crystal & space group & system & theory & result \\
\hline
CdSb4Te7 & P-3m1 & - & rVV10 & crystallographic density Dx 6.204 g cm⁻³; mean nearest-neighbour distance 3.078 Å; a-axis lattice constant 4.412 Å; cell parameter along the c axis 23.70 Å; mean Cd-site bond distance (CN = 6) 3.069 Å \\
Sn2ZrHfSe8 & - & 2D sheet, +3% equibiaxial in-plane strain & DFT (PBEsol) & elastic strain energy 14.32 meV atom⁻¹; average in-plane stress (tensile positive) 1.904 N/m \\